HfTa2Mn3 (space group P4/mmm) | r2SCAN meta-GGA | closest Ta–Mn contact distance 2.61 Å | closest Hf–Mn contact distance 2.72 Å
Sc2HfCuAu2Zn3 (space group Amm2) | r2SCAN meta-GGA | reflectance at 450 nm 54 % | reflectance at 550 nm 57 % | reflectance at 633 nm 61 % | reflectance at 650 nm 60 %
CuNiIrS4 (space group Imma) | r2SCAN meta-GGA | shear modulus G 49.8 GPa | Young modulus 131 GPa | negative ratio of transverse to axial strain 0.31 | ρ_calc 6.43 g/cm^3 | bulk modulus 118 GPa | A^U 0.12
Au2VBr6 (space group C2/c) | r2SCAN+U+rVV10 | average Au Bader charge 0.24 e | average V Bader charge 1.68 e | average Br Bader charge -0.36 e
LaNiIrSnP (space group P4/nmm) | r2SCAN meta-GGA | Im ε_inter at ħω = 0.5 eV 23 | Im ε_inter at ħω = 0.75 eV 35 | Im ε_inter at ħω = 1 eV 35 | Im ε_inter at ħω = 1.25 eV 22 | Im ε_inter at ħω = 1.5 eV 23 | Im ε_inter at ħω = 2 eV 15
BaCu4Sb2 (space group R-3m) | r2SCAN meta-GGA | smallest copper–copper separation d_min 2.60 Å | closest Cu–Sb contact distance 2.61 Å | closest Ba–Sb contact distance 3.46 Å
CaLa2Zn2 (space group P4/mbm) | r2SCAN meta-GGA | magnetization 0.096 T | spin polarization at the Fermi level 37 %
SrHfS3 (space group R3c) | r2SCAN+SOC | spin splitting of the valence band 0.00 meV | spin-splitting parameter α of the valence band 0.13 eV Å | conduction-band spin-orbit splitting Δ_SO 0.21 eV | conduction-electron spin splitting 24 meV | linear spin-splitting coefficient of the conduction band 0.40 eV Å
Sr2Ni3F10 (space group C2/m) | r2SCAN+U | average volume per atom 12.4 A^3/atom
La2Ag2Au (space group Amm2) | r2SCAN meta-GGA | La 5d PDOS per atom integrated over occupied states 2.3 | centroid of the occupied La 5d PDOS (E_F = 0) -2.08 eV | La 4f PDOS per atom integrated over occupied states 0.2 | centroid of the occupied La 4f PDOS (E_F = 0) -2.04 eV | Ag 4d PDOS per atom integrated over occupied states 9.7 | centroid of the occupied Ag 4d PDOS (E_F = 0) -5.06 eV
HfNbAu (space group P4/nmm) | r2SCAN meta-GGA | Hf 5d PDOS per atom integrated over occupied states 3.0 | centroid of the occupied Hf 5d PDOS (E_F = 0) -2.28 eV | Nb 4d PDOS per atom integrated over occupied states 4.3 | centroid of the occupied Nb 4d PDOS (E_F = 0) -1.60 eV | Au 5d PDOS per atom integrated over occupied states 9.5 | centroid of the occupied Au 5d PDOS (E_F = 0) -5.36 eV
BaAgZnSb2 (space group I-4m2), 121Sb Mössbauer spectrum | r2SCAN+rVV10 | Sb isomer shift relative to InSb -0.19 mm/s | Sb quadrupole coupling constant -6.84 mm/s | electric field gradient V_zz at Sb 15.6 ×10²¹ V/m² | η of the EFG at Sb 0.56
SrYCuTe2Se (space group Cmcm) | r2SCAN+rVV10 | bulk elastic modulus 50 GPa
Ba3CaMo2O9 (space group C2) | r2SCAN+U | Ba 5p PDOS per atom integrated over occupied states 5.9 | DOS-weighted average of E − E_VBM over occupied Ba 5p states -12.34 eV | Mo 4d PDOS per atom integrated over occupied states 3.5 | DOS-weighted average of E − E_VBM over occupied Mo 4d states -4.90 eV | O 2p PDOS per atom integrated over occupied states 5.0 | DOS-weighted average of E − E_VBM over occupied O 2p states -3.56 eV
Pa7Tl (space group Fm-3m) | r2SCAN meta-GGA | volume-specific absorption cross-section σ_abs/V of a small sphere in H₂O (400–700 nm) 9.7 μm²/μm³ | volume-specific absorption cross-section σ_abs/V of a small sphere in H₂O (700–1350 nm) 2.6 μm²/μm³
Cu2FeAlO4 (space group P-3m1) | r2SCAN+U | net spin moment 0.00 μB per atom